ZrIr7 (Fm-3m); r2SCAN meta-GGA; 4d-projected electron count per Zr site in the occupied bands 3.1; centroid of the occupied Zr 4d PDOS (E_F = 0) -3.94 eV; 5d-projected electron count per Ir site in the occupied bands 7.9; centroid of the occupied Ir 5d PDOS (E_F = 0) -3.64 eV
C4H4O4N2 (P21/c); r²SCAN+rVV10; 2p-projected electron count per C site in the occupied bands 2.8; occupied C 2p band centre relative to the VBM -4.47 eV; 1s-projected electron count per H site in the occupied bands 0.7; occupied H 1s band centre relative to the VBM -5.64 eV; 2p-projected electron count per O site in the occupied bands 4.4; occupied O 2p band centre relative to the VBM -2.77 eV
CsPdTc2O8 (C2/m); r2SCAN meta-GGA; 2p-projected electron count per O site in the occupied bands 4.7; occupied O 2p band centre relative to the VBM -4.78 eV
BaZn2Ti2O7 (Imm2); r2SCAN meta-GGA; 2p-projected electron count per O site in the occupied bands 5.1; occupied O 2p band centre relative to the VBM -2.66 eV